Calculated properties

Within ωB97X-D3(BJ), gaseous AlMe3(NH3) (name: amminetrimethylaluminium) is found to have a q_Hirshfeld(Al) of 0.43 e, a net Hirshfeld charge of each methyl (CH3) ligand of -0.25 e and a Hirshfeld charge on the NH3 ligand of 0.31 e. Within ωB97X-D3(BJ), gaseous AlHFCl⁻ (doublet, anion of: chlorofluorohydridoaluminium) is found to have a q_Hirshfeld(Al) of 0.02 e, a q_Hirshfeld(H) of -0.23 e, a q_Hirshfeld(F) of -0.39 e, a q_Hirshfeld(Cl) of -0.40 e, a spin population (Hirshfeld) of the aluminum atom of 0.81 and a spin population (Hirshfeld) of the hydrogen atom of 0.08. Within ωB97X-D3(BJ), gaseous AlMe2(OCH2CF3) (name: dimethyl(2,2,2-trifluoroethoxo)aluminium) is found to have a q_Hirshfeld(Al) of 0.60 e, a net Hirshfeld charge of each methyl (CH3) ligand of -0.16 e and a Hirshfeld charge on the 2,2,2-trifluoroethoxo ligand of -0.26 e. gaseous Al(NH2)2⁺ (singlet, cation of: diamidoaluminium) was studied in ωB97X-D3(BJ), where its q_Hirshfeld(Al) equals 1.03 e and its Hirshfeld charge on each NH2 ligand equals -0.02 e. Within ωB97X-D3(BJ), gaseous Al(iPr)2 (name: diisopropylaluminium) is found to have a q_Hirshfeld(Al) of 0.35 e, a Hirshfeld charge on each isopropyl ligand of -0.18 e, a spin population (Hirshfeld) of the aluminum atom of 0.75 and a Hirshfeld spin population on each isopropyl ligand of 0.13. gaseous Al(nBu)Cl2⁺ (doublet, cation of: butyldichloroaluminium) was studied in ωB97X-D3(BJ), where its q_Hirshfeld(Al) equals 0.56 e, its Hirshfeld charge on the butyl ligand equals 0.65 e, its Hirshfeld charge q(Cl) per atom equals -0.11 e, its spin population (Hirshfeld) of the aluminum atom equals 0.14, its Hirshfeld spin population on the butyl ligand equals 0.77 and its Hirshfeld atomic spin population of each Cl equals 0.05. Within ωB97X-D3(BJ), gaseous Al(CH2Ph)Cl2⁺ (doublet, cation of: (benzyl)dichloroaluminium) is found to have a q_Hirshfeld(Al) of 0.60 e, a Hirshfeld charge on the benzyl ligand of 0.65 e, a Hirshfeld charge q(Cl) per atom of -0.12 e, a spin population (Hirshfeld) of the aluminum atom of 0.08, a Hirshfeld spin population on the benzyl ligand of 0.90 and a Hirshfeld atomic spin population of each Cl of 0.01. gaseous Al(iPr)2⁺ (singlet, cation of: diisopropylaluminium) was studied in ωB97X-D3(BJ), where its q_Hirshfeld(Al) equals 0.87 e and its Hirshfeld charge on each isopropyl ligand equals 0.07 e. gaseous AlClBr2 (name: dibromochloroaluminium) was studied in ωB97X-D3(BJ), where its q_Hirshfeld(Al) equals 0.48 e, its q_Hirshfeld(Cl) equals -0.18 e and its Hirshfeld charge q(Br) per atom equals -0.15 e. gaseous AlMe2(OH2)⁺ (singlet, cation of: aquadimethylaluminium) was studied in ωB97X-D3(BJ), where its q_Hirshfeld(Al) equals 0.75 e, its net Hirshfeld charge of each methyl (CH3) ligand equals -0.07 e and its Hirshfeld charge on the aqua ligand equals 0.40 e. gaseous AlH3(PH3)⁺ (doublet, cation of: trihydrido(phosphine)aluminium) was studied in ωB97X-D3(BJ), where its q_Hirshfeld(Al) equals 0.54 e, its min. Hirshfeld charge, single terminal H on central Al equals -0.09 e, its maximum Hirshfeld charge among terminal H ligands on the Al center equals 0.01 e, its sum of Hirshfeld atomic charges over the phosphine ligand equals 0.53 e, its spin population (Hirshfeld) of the aluminum atom equals 0.39 and its minimum Hirshfeld spin population on a terminal H atom bonded to the central Al equals 0.00. Within ωB97X-D3(BJ), gaseous Al(CH2SiMe3)Cl2⁻ (doublet, anion of: dichloro(trimethylsilylmethyl)aluminium) is found to have a q_Hirshfeld(Al) of 0.12 e, a Hirshfeld charge on the trimethylsilylmethyl ligand of -0.43 e, a Hirshfeld charge q(Cl) per atom of -0.35 e, a spin population (Hirshfeld) of the aluminum atom of 0.75, a Hirshfeld spin population on the trimethylsilylmethyl ligand of 0.11 and a Hirshfeld atomic spin population of each Cl of 0.07. Within ωB97X-D3(BJ), gaseous AlH(SMe)⁻ (singlet, anion of: hydrido(methanethiolato)aluminium) is found to have a q_Hirshfeld(Al) of -0.28 e, a charge from Hirshfeld population analysis on the lone H bound to the central Al of -0.26 e and a Hirshfeld charge on the methanethiolato ligand of -0.46 e. Within ωB97X-D3(BJ), gaseous AlF(NH2)2⁻ (doublet, anion of: diamidofluoroaluminium) (remark: the ion is at best metastable) is found to have a q_Hirshfeld(Al) of 0.07 e, a q_Hirshfeld(F) of -0.38 e, a Hirshfeld charge on each NH2 ligand of -0.34 e, a spin population (Hirshfeld) of the aluminum atom of 0.77, a spin population (Hirshfeld) of the fluorine atom of 0.04 and a Hirshfeld spin population on each NH2 ligand of 0.09. Within ωB97X-D3(BJ), gaseous AlH3(C2H4) (name: (ethylene)trihydridoaluminium) is found to have a q_Hirshfeld(Al) of 0.32 e, a Hirshfeld partial charge of each terminal H ligand at the Al center of -0.18 e and a net Hirshfeld charge on the ethylene ligand of 0.19 e. Within ωB97X-D3(BJ), gaseous AlCl(NH2) (name: amidochloroaluminium) is found to have a q_Hirshfeld(Al) of 0.41 e, a q_Hirshfeld(Cl) of -0.23 e, a Hirshfeld partial charge on the amido ligand of -0.17 e, a spin population (Hirshfeld) of the aluminum atom of 0.83, a spin population (Hirshfeld) of the chlorine atom of 0.09 and an amido ligand spin population (Hirshfeld) of 0.08. Within ωB97X-D3(BJ), gaseous AlMe2(StBu) (name: (tert-butanethiolato)dimethylaluminium) is found to have a q_Hirshfeld(Al) of 0.51 e, a net Hirshfeld charge of each methyl (CH3) ligand of -0.18 e and a Hirshfeld charge on the tert-butanethiolato ligand of -0.15 e. Within ωB97X-D3(BJ), gaseous Al(OEt)3⁻ (doublet, anion of: triethoxoaluminium) is found to have a q_Hirshfeld(Al) of 0.24 e, a Hirshfeld charge on each ethoxo ligand of -0.41 e, a spin population (Hirshfeld) of the aluminum atom of 0.73 and a Hirshfeld spin population on each ethoxo ligand of 0.09. Within ωB97X-D3(BJ), gaseous AlOBr (name: bromooxoaluminium) is found to have a q_Hirshfeld(Al) of 0.67 e, a q_Hirshfeld(O) of -0.58 e and a q_Hirshfeld(Br) of -0.09 e.